{"compound": "GaN", "system": "B_Ga–Fᵢ pair, charge 0, C1 but nearly Cs symmetry, local vibrational mode: the 3rd highest of 7", "method": "r2SCAN meta-GGA", "remark": "may lie within the host's longitudinal optical band", "isotope shift of the harmonic wavenumber (¹⁰B in place of ¹¹B at the defect's B) [cm-1]": 15.9, "isotope shift of the harmonic wavenumber (¹⁵N in place of ¹⁴N at an N 1.63 Å from the defect's B) [cm-1]": -6.4}